Calculated properties

r²SCAN gives K2 O7 W2 [P2_1/c] a calculated minimum direct band gap of 3.47 eV. Boltzmann equation in PBEsol gives ordered Hg0.5Zn0.5Te [I-42d] (temperature: 300) a PBEsol-BTE ⟨κ_lat⟩ at room temperature of 1.62 W m⁻¹ K⁻¹, a lattice thermal conductivity along the least conductive direction at room temperature (BTE, PBEsol) of 1.57 W m⁻¹ K⁻¹, a κ_L,max/κ_L,min at room temperature from the PBEsol phonon BTE of 1.10, an average fractional linewidth Γ/ω at room temperature from the phonon BTE with PBEsol force constants of 3.13 % and a coherence fraction κ_C/κ_L at room temperature (PBEsol, BTE) of 4.66 %. HSE predicts that Cs1 Pr1 S2 [R-3m] (remark: 4f levels left out) has a calculated energy gap of 3.0 eV. r²SCAN gives a (01-11)-oriented alpha-quartz SiO2 surface [P3_221] an ionization energy of 8.3 eV. In experiments on SiO2 (amorphous), the ionisation energy is 9.4 eV.